DFT results

With DD-r2SCAN, we obtain for F_i-F_O in monoclinic zirconium oxide (in its lowest form at each charge) (remark: the supercell may bias an open shell's anisotropy; not checked against measurements) a lowest principal value of the force dipole tensor at defect charge q = +1, Fermi level at the top of the valence band (positive when it dilates the crystal) of -0.7 eV, a P2 (principal elastic dipole components ordered P1 ≤ P2 ≤ P3, positive = expansive), q = +1, EF = E_VBM of 3.7 eV and a highest principal component of the elastic dipole tensor, P_max (charge state +1, Fermi level at the valence band maximum, positive for expansion of the host) of 8.2 eV.

With DD-r2SCAN, we obtain for v_O-Si_Hf in ferroelectric orthorhombic hafnium dioxide (in its lowest form at each charge) (remark: the supercell may bias an open shell's anisotropy; not checked against measurements) a lowest principal value of the force dipole tensor at defect charge q = +1, Fermi level at the top of the valence band (positive when it dilates the crystal) of -25.1 eV, a P2 (principal elastic dipole components ordered P1 ≤ P2 ≤ P3, positive = expansive), q = +1, EF = E_VBM of -15.0 eV and a highest principal component of the elastic dipole tensor, P_max (charge state +1, Fermi level at the valence band maximum, positive for expansion of the host) of -3.2 eV.

With DD-r2SCAN, we obtain for Al on N's site in wurtzite AlN (P63mc) (in its lowest form at each charge) (remark: not checked against measurements) a lowest principal value of the force dipole tensor at defect charge q = +1, Fermi level at the top of the valence band (positive when it dilates the crystal) of 21.8 eV, a P2 (principal elastic dipole components ordered P1 ≤ P2 ≤ P3, positive = expansive), q = +1, EF = E_VBM of 21.8 eV and a highest principal component of the elastic dipole tensor, P_max (charge state +1, Fermi level at the valence band maximum, positive for expansion of the host) of 29.0 eV.

Calculations on the F_i defect in bcc columbium (in the lowest form on its migration path) with PBEsol (remark: this method missed its lab check) yield a lowest principal value of the force dipole tensor (positive when it dilates the crystal) of 10.1 eV, a second-largest principal component of the elastic dipole tensor (positive if the defect expands the lattice) of 10.1 eV and a largest principal value of the elastic dipole tensor (positive for lattice expansion) of 17.0 eV.

With PBEsol, we obtain for v_Cu-Au_Cu in fcc copper (in the lowest form on its migration path) (remark: a rival form or path lies close; this method missed its lab check) a lowest principal value of the force dipole tensor (positive when it dilates the crystal) of 1.3 eV, a second-largest principal component of the elastic dipole tensor (positive if the defect expands the lattice) of 2.7 eV and a largest principal value of the elastic dipole tensor (positive for lattice expansion) of 3.2 eV.

Calculations on the Pd_i defect in hafnium zirconate (#7) (an ordered alloy, in the lowest form on its migration path) with r²SCAN (remark: a rival form or path lies close; not checked against measurements) yield a lowest principal value of the force dipole tensor at defect charge q = +2, Fermi level at the top of the valence band (positive when it dilates the crystal) of 17.1 eV, a P2 (principal elastic dipole components ordered P1 ≤ P2 ≤ P3, positive = expansive), q = +2, EF = E_VBM of 20.2 eV and a highest principal component of the elastic dipole tensor, P_max (charge state +2, Fermi level at the valence band maximum, positive for expansion of the host) of 35.1 eV.

With r²SCAN, we obtain for Sn on Ti's site in anatase TiO2 (I41/amd) (in its lowest form at each charge) (remark: the supercell may bias an open shell's anisotropy; not checked against measurements) a lowest principal value of the force dipole tensor at defect charge q = +1, Fermi level at the top of the valence band (positive when it dilates the crystal) of 8.0 eV, a P2 (principal elastic dipole components ordered P1 ≤ P2 ≤ P3, positive = expansive), q = +1, EF = E_VBM of 9.8 eV and a highest principal component of the elastic dipole tensor, P_max (charge state +1, Fermi level at the valence band maximum, positive for expansion of the host) of 12.4 eV.

Calculations on the P_O defect in low quartz (silicon(IV) oxide) (in its lowest form at each charge) with DD-r2SCAN (remark: the spin is unsure; the supercell may bias an open shell's anisotropy; not checked against measurements) yield a lowest principal value of the force dipole tensor at defect charge q = +1, Fermi level at the top of the valence band (positive when it dilates the crystal) of -1.0 eV, a P2 (principal elastic dipole components ordered P1 ≤ P2 ≤ P3, positive = expansive), q = +1, EF = E_VBM of 2.8 eV and a highest principal component of the elastic dipole tensor, P_max (charge state +1, Fermi level at the valence band maximum, positive for expansion of the host) of 12.8 eV.